Computed values

According to PBE, the B3 aluminium phosphide (110) surface (13.6 Å thick film) has a conduction band minimum below the vacuum level of 4.62 eV. At the PBE level, the FeZnTe2 (11-20) surface (#164) (6.3 Å thick film) (remark: doubtful) shows a vacuum work function of 4.48 eV. According to PBEsol, the (11-20) surface of MgCdSe2 (P3m1) (8.5 Å film) has a mean nearest-neighbour distance of 2.548 Å, a slab thickness between the outermost nuclei of 6.907 Å and a min. internuclear distance of 2.489 Å. At the r2SCAN level, the point defect Si_Ge^0 in Ge3Si3N8 (#146) (28-atom cell, μi = μi(pure element)) (remark: doubtful: it includes the strain energy of another functional's geometry) shows an E_f of -2.60 eV. According to PBE, the (100) surface of Ag2CuAl (I-4m2) (5.7 Å film) has a vacuum work function of 4.36 eV. According to PBEsol, the point defect Sn_i^0 in Sn4Au (#15) (30-atom simulation cell, Au-rich chemical potentials) has an E_f of 1.90 eV. At the PBEsol level, the point defect Ga_Si in Si2CGe (#115) (x_Ga = 12.5%) shows a D(E) averaged from about 0.4 eV below to about 0.4 eV above EF of 0.167 states/eV per atom. According to PET-OMAD-S (machine-learned potential), In3Al5P3As2Sb3 (#6) has a polycrystalline P-wave velocity of 4.691 km/s, a polycrystalline shear wave velocity of 2.532 km/s and a ΘD (elastic) of 284.6 K. According to LDA, a freestanding sheet of BiSrS2F (#129) (2 layers thick) has a conduction band minimum below the vacuum level of 4.85 eV. At the r2SCAN+rVV10 level, a neutral Ta vacancy (4-fold site) in Ta5Ge3 (Fmmm) (32-atom cell, Ta-rich) (remark: doubtful: it includes the strain energy of another functional's geometry) shows an E_f of 1.77 eV. According to LAK, the (11-20) surface of Pb2SSe (R-3m) (8.6 Å film) has an ionisation energy of 4.87 eV. At the PBEsol level, the GaIn2N2As (11-20) surface (#156) (5.4 Å thick film) shows an ionisation energy of 4.77 eV. According to PBEsol, the point defect Au_Pd in MnP-type palladium monosilicide (#62) (1 of 16 replaced) has a D(E) averaged from about 0.4 eV below to about 0.4 eV above EF of 0.286 states/eV per atom. According to r2SCAN, Se substituting for Bi (next to 1 Al and 3 In) in InAlPBi (Pm) (1 in 8) has an a-axis length of 6.194 Å, a lattice constant b of 4.213 Å, a cell parameter along the c axis of 8.570 Å, an average nearest-neighbor distance at the 4-coordinate dopant site of 2.714 Å and a ΔV/V (per-atom volumes) of -1.879 %. According to PBE, the point defect Y_Ba in RuNbBa2O6 (#225) (1 of 8 replaced) has a net magnetic moment of the simulation cell (spin only) of 2.985 μ_B and a highest spin moment of any atom of 0.502 μ_B. At the optB88-vdW level, the point defect Bi_Nb in 1T-niobium diselenide (x_Bi = 25%) shows a D(E) averaged from about 0.4 eV below to about 0.4 eV above EF of 0.446 states/eV per atom.